{"formula": "InSc5", "sg": "Cmmm", "xc": "r²SCAN", "V_zz(In) [×10²¹ V/m²]": 3.71, "asymmetry parameter of the electric field gradient at In": 0.52, "size of the In NMR quadrupolar coupling C_Q [MHz]": 69.3, "maximum indium nuclear quadrupole resonance (NQR) frequency [MHz]": 11.3}
{"formula": "BaB2O4", "sg": "Imma", "xc": "r²SCAN", "CBM effective mass [m0]": 1.40}